Co2AgPd [P-6m2], (2+2) SL by EAM (force field) → cell volume per atom 13.7 Å³/atom
K2PtSe2 [Immm] by LDA → me* 0.48 mₑ
CoNiTa4 [P4/mmm], (1+1) SL by PBEsol → cell volume per atom 16.9 Å³/atom
WSeTe, two-dimensional (2D) nanosheet by SCAN (remark: doubtful) → valence band maximum below the vacuum level 5.46 eV
TaInSe2 [P-6m2] by revPBE → density of states within about 0.4 eV of the Fermi energy 0.465 states/eV per atom
PtSe2 (platinum diselenide), two-dimensional (2D) nanosheet by HSE06 → electron affinity 4.21 eV
GaS, sheet by LDA → electron affinity 4.01 eV
LiSc [P4/nmm], (2+2) SL by r2SCAN → theoretical density 1.859 g/cm^3, mean NN distance 3.118 Å, a 3.144 Å, c-axis lattice parameter 9.378 Å, avg. distance from Li to its 12 NNs 3.178 Å, avg. distance from Sc to its 12 NNs 3.228 Å
ordered SnPbS0.5Se1.5 [Pm], (2+2) SL by rev-vdW-DF2 → theoretical density 6.848 g/cm^3, mean NN distance 2.838 Å, a 4.378 Å, lattice constant b 4.253 Å, c-axis lattice parameter 12.07 Å, β (conventional cell) 96.55 degrees
Ag2CuSn [Pm] by PBEsol → enthalpy of formation 0.01 eV atom⁻¹
ZnCdHg2S4 [Pm], 3 + 3 superlattice by PBEsol → theoretical density 6.213 g/cm^3, mean NN distance 2.443 Å, a 7.040 Å, lattice constant b 4.044 Å, c-axis lattice parameter 19.92 Å, β (conventional cell) 90.01 degrees
SbAsFeGaO6 [R3], (1+1) SL by HSE03 (remark: not the ground state) → maximum local spin moment 4.173 μB
CoNiGe4 [R-3m] by PBEsol → theoretical density 7.641 g/cm^3, mean NN distance 2.416 Å, a 3.974 Å, c-axis lattice parameter 19.46 Å, avg. distance from Ge to its 4 NNs 2.433 Å
WSe2 (tungsten diselenide), two-dimensional (2D) nanosheet by PBE → electron affinity 3.34 eV
CoIr [P-3m1], (2+2) SL by PBEsol → density of states within about 0.4 eV of the Fermi energy 1.105 states/eV per atom, spin polarization near the Fermi level -4.36 %, maximum local spin moment 1.586 μB, polarization-averaged intraband plasma energy 6.283 eV, ħω_p,ab 6.591 eV, Drude plasma energy ħω_p along the c axis 5.616 eV
Ta2N (ditantalum nitride) [R-3m] by LDA → cell volume per atom 12.9 Å³/atom
FeCoPdNi [R3m] by PBEsol (remark: doubtful: it includes the strain energy of another functional's geometry) → enthalpy of formation 0.10 eV atom⁻¹
ordered In0.5Ga0.5Te, two-dimensional (2D) nanosheet, bilayer, parallel stacking, Te over Te by PBE+D3 (remark: doubtful) → valence band maximum below the vacuum level 5.20 eV
PbBrCl (lead bromochloride) [P-421m], (2+2) SL by PBE → cell volume per atom 37.1 Å³/atom
ordered Sn0.75Ge0.25 [P-4m2] by PBEsol → cell volume per atom 31.7 Å³/atom
SnSb2Te4, two-dimensional (2D) nanosheet, parallel-stacked bilayer with Te directly above non-interfacial Te by PBE → theoretical band gap Eg 0.35 eV
MoWGe2Si2 [P4mm], 2 + 2 superlattice by LDA (remark: doubtful: the k-mesh, or the interpolation on it, may be too coarse) → density of states within about 0.4 eV of the Fermi energy 0.199 states/eV per atom
ordered PbSnSeTe0.5S0.5 [P4/mmm], (1+1) SL by PBEsol → C44 12.25 GPa, VRH Poisson's ratio 0.281, polycrystalline P-wave velocity 3.532 km s⁻¹, transverse elastic wave velocity in the polycrystal 1.948 km s⁻¹, Debye characteristic temperature from elastic data 212.7 K
Li2Mg2BiAs [P21/m], (4+4) SL by PBEsol → theoretical band gap Eg 0.00 eV